{"formula": "Ta6MnFeIr8", "sg": "Immm, orthorhombic", "xc": "r2SCAN meta-GGA", "net magnetic moment [μB per atom]": 0.26}
{"formula": "BiGaO3", "sg": "Cm", "xc": "DFT (PBEsol)", "volume [Å³ per atom]": 12.9}